formula	symmetry	method	result
Ba4PdCuZn2	P-6m2, No. 187	rVV10	elastic constant C33 21.26 GPa; elastic constant C44 5.15 GPa; Poisson's ratio (Hill average) 0.324; longitudinal speed of sound in a polycrystal 2.386 km/s; transverse speed of sound in a polycrystal 1.217 km/s; elastic Debye temperature 121.5 K
Pd5Ag2S	I4mm	DFT (PBEsol)	elastic constant C33 260.0 GPa; elastic constant C44 37.30 GPa; Poisson's ratio (Hill average) 0.380